{"formula": "amorphous In-Zn-O with In:Zn = 1:3", "case": "Zn atom (neighbours O at 2.02, 2.04, 2.10, 2.11 and 2.13 Å; nearest metal Zn at 2.82 Å), pristine, quenched model 5", "xc": "HSE06 ΔSCF on r2SCAN geometries", "remark": "not checked against measurements; a learned potential made the glass", "core-electron binding energy shift ΔCEBE of Zn 2p from the Zn mean in the defect-free film [eV]": 0.00}